GGA-PBE predicts that AgRuF7 (silver ruthenium fluoride) (#74) has a maximum local magnetic moment of 1.43 Bohr magnetons, a magnetization of 0.00 T, an absolute spin polarisation at the Fermi level of 0.0 % and an energy of the lowest non-ferromagnetic order relative to the ferromagnetic state of -14 meV per magnetic atom. r²SCAN gives Fe2NiPd (P4/mmm) a maximum local magnetic moment of 3.11 Bohr magnetons, a magnetization of 1.64 T, an absolute spin polarisation at the Fermi level of 54 % and an energy of the lowest non-ferromagnetic order relative to the ferromagnetic state of 131 meV per magnetic atom. r²SCAN predicts that Ba2La2Cu2ZnSiO10 (Fmm2) has a maximum local magnetic moment of 0.50 Bohr magnetons, a magnetization of 0.00 T and an energy of the lowest non-ferromagnetic order relative to the ferromagnetic state of -97 meV per magnetic atom. r²SCAN predicts that Ruddlesden-Popper K3Ni2F7 has a maximum local magnetic moment of 1.68 Bohr magnetons, a magnetization of 0.00 T and an energy of the lowest non-ferromagnetic order relative to the ferromagnetic state of -95 meV per magnetic atom. r2SCAN+U predicts that MnPdF4 (manganese palladium fluoride) (#31) has a maximum local magnetic moment of 4.20 Bohr magnetons, a magnetization of 0.00 T and an energy of the lowest non-ferromagnetic order relative to the ferromagnetic state of -81 meV per magnetic atom. r2SCAN+U gives CoBrCl (Pna21) a maximum local magnetic moment of 2.57 Bohr magnetons, a magnetization of 0.00 T and an energy of the lowest non-ferromagnetic order relative to the ferromagnetic state of -23 meV per magnetic atom. r²SCAN gives ZnVO2 (zinc vanadium oxide) (#166) a maximum local magnetic moment of 2.13 Bohr magnetons, a magnetization of 0.00 T and an energy of the lowest non-ferromagnetic order relative to the ferromagnetic state of -279 meV per magnetic atom. r2SCAN+U gives ScWO4 (scandium tungsten oxide) (#8) (remark: the magnetic order is undecided) a maximum local magnetic moment of 0.47 Bohr magnetons, a magnetization of 0.17 T and an energy of the lowest non-ferromagnetic order relative to the ferromagnetic state of 0.8 meV per magnetic atom. r²SCAN gives manganite (manganese(III) oxide hydroxide) a maximum local magnetic moment of 3.18 Bohr magnetons, a magnetization of 0.00 T and an energy of the lowest non-ferromagnetic order relative to the ferromagnetic state of -70 meV per magnetic atom. r²SCAN gives Cu3FeF6 (copper iron fluoride) (#162) a maximum local magnetic moment of 3.94 Bohr magnetons, a magnetization of 0.00 T and an energy of the lowest non-ferromagnetic order relative to the ferromagnetic state of -13.3 meV per magnetic atom. r²SCAN gives MgFe3O6 (magnesium iron oxide) (#146) a maximum local magnetic moment of 3.65 Bohr magnetons, a magnetization of 0.47 T, an absolute spin polarisation at the Fermi level of 100 % and an energy of the lowest non-ferromagnetic order relative to the ferromagnetic state of -209 meV per magnetic atom. r²SCAN predicts that Li8Co3S8 (lithium cobalt sulfide) (#160) (remark: the magnetic order is undecided) has a maximum local magnetic moment of 2.37 Bohr magnetons, a magnetization of 0.00 T, an absolute spin polarisation at the Fermi level of 0.0 % and an energy of the lowest non-ferromagnetic order relative to the ferromagnetic state of -96 meV per magnetic atom.